Computed values

When the neutral C(i) defect in monoclinic Hf4SiCN2 in C2/m (24-atom supercell, referenced to the pure elements) is calculated with PBE, the defect formation enthalpy ΔHf is 0.76 eV.
When a neutral As vacancy (next to 2 B and 2 Ga) in GaAl2B2As5 in Imm2 (50-atom cell, from the pure elements) is calculated with r2SCAN+D3(BJ) (remark: doubtful: it includes the strain energy of another functional's geometry), the defect formation enthalpy ΔHf is 3.03 eV.
We ran RPBE on the neutral V(W) defect (site 1 of 2) in monoclinic W3MoSi8 in C2/m (36-atom supercell, referenced to the pure elements) (remark: doubtful: it includes the strain energy of another functional's geometry) and found that its defect formation enthalpy ΔHf is 2.79 eV.
When a neutral N interstitial in MoN in P63/mmc (32-atom cell, N-rich) is calculated with LDA (remark: doubtful: it includes the strain energy of another functional's geometry), the defect formation enthalpy ΔHf is 2.31 eV.